{"compound": "B1 magnesium oxide", "system": "Li incorporated on the Mg sublattice complexed with F incorporated on the O sublattice (Li_Mg–F_O), charge 0, atom: Li with 5 O at 2.00 to 2.16 Å and 1 F at 2.34 Å, part of the defect", "method": "r2SCAN ΔSCF", "remark": "such values missed their lab check, which had only other elements", "ΔEB(Li 1s) relative to Li_Mg (q = -1) [eV]": 0.62, "initial-state Li 1s binding-energy shift with respect to the Li_Mg defect with charge -1 [eV]": 0.61, "core-hole screening contribution to the Li 1s binding-energy shift with respect to substitutional Li_Mg with charge -1 [eV]": 0.01}
{"compound": "β-Ga2O3", "space_group": "C2/m", "system": "Li on Ga's site next to Si on Ga's site, charge -1, on the Ga site with 4 O at 1.84 to 1.87 Å and the Ga site with 6 O at 1.94 to 2.07 Å, atom: Li with 6 O at 2.00 to 2.25 Å, part of the defect", "method": "HSE06 ΔSCF on r2SCAN geometries", "remark": "such values missed their lab check, which had only other elements", "ΔEB(Li 1s) relative to Li_Ga (q = -2) [eV]": 0.55}